| crystal | method | remark | result |
|---|---|---|---|
| CoS2(100)/Sb2S3(100) interface | r²SCAN+rVV10 with HSE06 band edges | this method failed a lab check: a barrier's change between two metals on one substrate | electron barrier height 0.49 eV; hole barrier height 1.29 eV |
| Pd(100)/Cu2ZnGeS4(001) interface | r²SCAN+rVV10 with HSE06 band edges | this method failed a lab check: a barrier's change between two metals on one substrate | electron barrier height 0.70 eV; hole barrier height 0.96 eV |
| Pm-3m LaSn3(100) on C2/c Y2MoO6(100) | r²SCAN+rVV10 with HSE06 band edges | this method failed a lab check: a barrier's change between two metals on one substrate | electron barrier height 0.35 eV; hole barrier height 2.98 eV |
| I4/m Hf5Te4(110) on Fm-3m MgSe(100) | r²SCAN+rVV10 with HSE06 band edges | this method failed a lab check: a barrier's change between two metals on one substrate | electron barrier height 0.07 eV; hole barrier height 2.46 eV |
| TaGe2 in contact with InGaP2(110) | r²SCAN with HSE06 band edges | this method failed a lab check: a barrier's change between two contacts on one III–V crystal; this method failed a lab check: a barrier's change between two nitrides or other such compounds on Si or Ge | electron barrier height 0.98 eV; hole barrier height 0.75 eV |
| amorphous La0.5Y0.5O1.09N0.27 on 4H-SiC | r²SCAN with hybrid band edges | a learned potential made the glass; this method failed a lab check: barrier for electrons | conduction-edge offset (La0.5Y0.5O1.09N0.27 relative to 4H-SiC) -0.164 eV |
| Fm-3m DyH2(111) on Fm-3m SrO(100) | r²SCAN+rVV10 with HSE06 band edges | this method failed a lab check: a barrier's change between two metals on one substrate; 4f levels left out | electron barrier height 1.28 eV; hole barrier height 3.50 eV |
| Ni(111)/In4Se3(010) interface | r²SCAN+rVV10 with HSE06 band edges | this method failed a lab check: a barrier's change between two metals on one substrate | electron barrier height 0.01 eV; hole barrier height 0.61 eV |
| HfPt3 in contact with InGaAs2(001) | r²SCAN with HSE06 band edges | this method failed its lab check | electron barrier height -0.06 eV; hole barrier height 0.57 eV |
| Ti in contact with F-terminated diamond(110) | r²SCAN with HSE06 band edges | this method failed its lab check | electron barrier height 2.04 eV; hole barrier height 3.26 eV |
| Y5Ge3 on Ge(001) | r²SCAN with HSE06 band edges | - | electron barrier height 0.32 eV; hole barrier height 0.33 eV |
| ZrVSi in contact with β-Ga2O3(100) | r²SCAN with HSE06 band edges | this method failed its lab check | electron barrier height 0.29 eV; hole barrier height 3.89 eV |